Simulation summary

At the r2SCAN meta-GGA level, K$_{2}$CoH$_{7}$ [Pmm2, #25] (without spin polarization) shows a crystal density of 1.81 g/cm³ and a cohesive energy (E$_{coh}$) of 2.48 eV/atom.
At the r2SCAN+rVV10 level, BaPN$_{2}$I [C222$_{1}$, #20] shows a crystal density of 5.24 g/cm³ and a cohesive energy (E$_{coh}$) of 4.51 eV/atom.
At the r2SCAN+rVV10 level, Ag$_{2}$Sn$_{2}$Te$_{3}$ [R$\bar{3}$m, #166] shows a crystal density of 6.97 g/cm³, an energy relative to the most stable decomposition products of 25 meV per atom and a cohesive energy (E$_{coh}$) of 3.14 eV/atom.
At the r2SCAN+rVV10 level, FeOCl·H$_{2}$O [P$\bar{1}$, #2] shows a crystal density of 3.05 g/cm³, an energy relative to the most stable decomposition products of 30 meV per atom and a cohesive energy (E$_{coh}$) of 4.02 eV/atom.
According to r2SCAN+rVV10, Ir$_{5}$Sb$_{3}$Te$_{5}$Se$_{2}$ [Cm, #8] has a crystal density of 10.27 g/cm³, an energy relative to the most stable decomposition products of 81 meV per atom and a cohesive energy (E$_{coh}$) of 4.66 eV/atom.
According to r2SCAN meta-GGA, MgNi$_{2}$H$_{6}$ [Fd$\bar{3}$m, #227] has a crystal density of 3.92 g/cm³, a cohesive energy (E$_{coh}$) of 2.71 eV/atom and a total DOS at the Fermi energy of 0.241 per eV per atom.
At the r2SCAN meta-GGA level, K$_{2}$CoP$_{2}$ [Cmcm, #63] shows a crystal density of 2.70 g/cm³, an energy relative to the most stable decomposition products of 76 meV per atom, a cohesive energy (E$_{coh}$) of 3.10 eV/atom and a total DOS at the Fermi energy of 0.14 per eV per atom.
At the r2SCAN meta-GGA level, K4HgAs2 [R-3m] shows a crystal density of 3.16 g/cm³, an energy relative to the most stable decomposition products of -84 meV per atom and a cohesive energy (E$_{coh}$) of 1.94 eV/atom.